First-principles data

| Formula | Space group | Method | Remark | Result |
|---|---|---|---|---|
| ZnIn$_{4}$Sn | No. 14 | DFT (r2SCAN) | - | plasma frequency ω$_{p}$ 5.23 eV; root-mean-square Fermi velocity 8.16 ×10⁵ m/s; λ × ρ$_{0}$ 15.6 ×10⁻¹⁶ Ω m²; minimum plasma frequency 4.78 eV; highest plasma frequency ω$_{p}$ in any direction 5.68 eV; ρλ product along the best axis 13.5 ×10⁻¹⁶ Ω m² |
| H$_{2}$Se | No. 57 | r²SCAN+rVV10 | - | avg. Bader vol. (H) 7.5 Å³; avg. Bader vol. (Se) 33.6 Å³ |
| Ca$_{2}$Ni$_{4}$GeSi | No. 164 | DFT (r2SCAN) | - | absolute value of the nuclear quadrupole coupling constant of germanium 69.2 MHz; position of the highest-frequency peak in the germanium NQR spectrum 11.5 MHz; Si-site V$_{zz}$ 5.62 ×10²¹ V/m²; η$_{Q}$(Si) 0.00 |
| EuCu$_{4}$As$_{2}$ | No. 166 | DFT (r2SCAN) | - | magnetization 0.71 T; degree of spin polarisation at the Fermi energy 41 % |
| Ni5Ga3 | Cmmm | DFT (r2SCAN) | - | avg. Bader vol. (Ni) 11.5 Å³; avg. Bader vol. (Ga) 11.4 Å³ |
| YRh5In4 | P4/mmm | DFT (r2SCAN) | - | formation energy per atom -0.6 eV/atom |
| La$_{3}$SiN | No. 62 | r²SCAN+rVV10 | - | distance between the nearest lanthanum and nitrogen atoms 2.54 angstrom; distance between the nearest lanthanum and silicon atoms 3.10 angstrom |
| LaYAg2 | P4/mmm | DFT (r2SCAN) | - | distance between the nearest yttrium and silver atoms 3.10 angstrom; distance between the nearest lanthanum and silver atoms 3.35 angstrom |
| Ca$_{5}$YZn$_{6}$ | No. 65 | DFT (r2SCAN) | - | avg. Bader vol. (Ca) 15.3 Å³; avg. Bader vol. (Y) 18.5 Å³; avg. Bader vol. (Zn) 32.1 Å³ |
| ZrMnNi | No. 74 | DFT (r2SCAN) | - | ρλ figure of merit along the worst transport axis 16.1 ×10⁻¹⁶ Ω m²; spin polarization of the current 36 % |
| Sc4Ni2Pt | R-3m | DFT (r2SCAN) | - | imaginary part of the dielectric constant due to interband transitions at 3 eV 10; imaginary part of the dielectric constant due to interband transitions at 5 eV 9.7 |
| ScRh3 | P63/mmc | DFT (r2SCAN) | - | Re ε$_{r}$ at 633 nm wavelength -4.2; ε$_{2}$ at 633 nm 28 |
| Na$_{3}$YbF$_{7}$ | No. 8 | DFT (r2SCAN) | - | Yb magnetic moment 1.29 Bohr magnetons |
| W$_{4}$MoCr | No. 123 | DFT (r2SCAN) | metallic, and in good metals electrons carry most of the heat | B/G 2.12; longitudinal sound velocity v$_{L}$ 5.53 km s⁻¹; sound velocity v$_{T}$ (shear mode) 2.98 km s⁻¹; Debye-averaged speed of sound 3.32 km s⁻¹; T$_{D}$ 400 K; amorphous limit of the lattice thermal conductivity 1.0 W/(m K) |
| BaCaLa$_{2}$Te$_{4}$ | No. 10 | r²SCAN+rVV10 | - | PDOS(E$_{F}$) of barium 5d orbitals per eV per atom of Ba 0.50; PDOS(E$_{F}$) of calcium 3d orbitals per eV per atom of Ca 0.28; PDOS(E$_{F}$) of lanthanum 5d orbitals per eV per atom of La 1.19; PDOS(E$_{F}$) of lanthanum 4f orbitals per eV per atom of La 0.18; PDOS(E$_{F}$) of tellurium 5s orbitals per eV per atom of Te 0.003; PDOS(E$_{F}$) of tellurium 5p orbitals per eV per atom of Te 0.068 |
| MgCu$_{2}$Si$_{2}$ | No. 139 | DFT (r2SCAN) | - | Mg-site V$_{zz}$ 0.31 ×10²¹ V/m²; η$_{Q}$(Mg) 0.00; absolute value of the nuclear quadrupole coupling constant of magnesium 1.48 MHz; position of the highest-frequency peak in the magnesium NQR spectrum 0.445 MHz; Cu-site V$_{zz}$ 0.24 ×10²¹ V/m²; η$_{Q}$(Cu) 0.00 |